First-principles data

Q: What does r2SCAN+rVV10 give for tetragonal AuLa4Cl3 (I4/mmm, no. 139)?
A: The volume per atom is 26 Å³/atom.

Task: estimate the r2SCAN+rVV10 result for kesterite SnBeCu2S4.
Answer: volume per atom 18 Å³/atom